Calculated properties

r²SCAN+rVV10 shifted to the HSE06 gap run on C18H20N4O8 [P-1] finished: 589 nm refractive index along an indicatrix axis inclined at 18° to a = 1.58, RI at 589 nm (vibration direction 6° from b) = 1.82, n (λ = 589 nm, E at 19° to c) = 1.98